Cs4Cd2PbSn in Amm2 was studied in r2SCAN meta-GGA, where its 6p orbital population per Pb atom (occupied states) equals 3.9, its centre of gravity of the occupied Pb 6p states with respect to the top of the valence band equals -0.93 eV, its 5s orbital population per Sn atom (occupied states) equals 1.7, its centre of gravity of the occupied Sn 5s states with respect to the top of the valence band equals -6.27 eV, its 5p orbital population per Sn atom (occupied states) equals 3.9 and its centre of gravity of the occupied Sn 5p states with respect to the top of the valence band equals -0.98 eV.
Within r2SCAN+rVV10, AuGeTe2 in Pmm2, no. 25 is found to have a single-crystal elastic constant C44 of 14.5 GPa, a single-crystal elastic constant C55 of 53.2 GPa and a single-crystal elastic constant C66 of 20.6 GPa.
La3Pd2Al4 in C2/m, no. 12 was studied in r2SCAN meta-GGA, where its shear modulus G equals 36.3 GPa, its Young's modulus (Y) equals 92.9 GPa, its Poisson's ratio ν equals 0.28, its volumetric mass density equals 5.80 g cm⁻³, its bulk modulus −V(∂P/∂V) equals 69.0 GPa and its A^U equals 0.21.
Within r2SCAN meta-GGA, Ti2CoIr2CuAl2 in P-4m2, no. 115 is found to have a shear modulus G of 86.8 GPa, a Young's modulus (Y) of 228 GPa, a Poisson's ratio ν of 0.31, a volumetric mass density of 9.95 g cm⁻³, a bulk modulus −V(∂P/∂V) of 200 GPa and an A^U of 1.0.
BaPuO4(OH)·H2O in P-1, no. 2 was studied in r2SCAN meta-GGA, where its mean atomic volume equals 12.9 Å^3/atom.
La2PtAu3Ga4 in P-4m2 was studied in r2SCAN meta-GGA, where its mean atomic volume equals 20.5 Å^3/atom.
Within HSE06 hybrid DFT, RbVH2Cl8 in P-1, no. 2 is found to have a calculated energy band gap of 1.95 eV.
Within r2SCAN meta-GGA, La8RuIrPt2 in P2/m is found to have a calculated energy band gap of 0.00 eV.